Calculated properties

[hybrid DFT (HSE06)] Pb2FeBiO6(0 1 0) surface in No. 12, film 5.7 angstroms in thickness (remark: not the ground state; doubtful: it includes the strain energy of another functional's geometry): surface energy = 0.28 J/m2
[DFT-PBEsol] LaYCu2O4(11-20) surface in No. 164, film 3.7 angstroms in thickness: surface energy = 0.68 J/m2
[hybrid DFT (HSE06)] Ga3NPAs(1 0 0) surface in No. 44, film 5.5 angstroms in thickness: surface energy = 0.81 J/m2
[DFT-PBEsol] Ba4Rh2AuZn in P-6m2, (11-20) surface, 6.8 Å film: surface energy = 0.61 J/m2
[hybrid DFT (HSE06)] Pt2Au3(10-11) surface in No. 166, film 7.3 angstroms in thickness (remark: doubtful: it includes the strain energy of another functional's geometry): surface energy = 1.35 J/m2
[DFT-PBEsol] Cd5S3Se2 in Imm2, (010) surface, 10.5 Å film: surface energy = 0.36 J/m2
[HSEsol] IrPdSi2(0 1 0) surface in No. 26, film 12.1 angstroms in thickness (remark: doubtful: it includes the strain energy of another functional's geometry): surface energy = 2.16 J/m2
[PET-MAD-S 1.6 (machine-learned potential)] PtCu3 in Pm-3m, (311) surface, 5.5 Å film: surface energy = 2.00 J/m2
[vdW-DF2] Sc4TiSb5(1 1 0) surface in No. 139, film 11.5 angstroms in thickness (remark: doubtful: it includes the strain energy of another functional's geometry): surface energy = 0.41 J/m2
[MACE-MPA-0 (machine-learned potential)] SrAgVTe3(0 1 0) surface in No. 11, film 4.2 angstroms in thickness: surface energy = 0.26 J/m2
[DFT (r2SCAN)] LaCu2Zn4 in I4/mmm, (101) surface, 12.1 Å film: surface energy = 1.42 J/m2
[DFT-PBEsol] CdHgSSe(11-20) surface in No. 156, film 8.5 angstroms in thickness: surface energy = 0.24 J/m2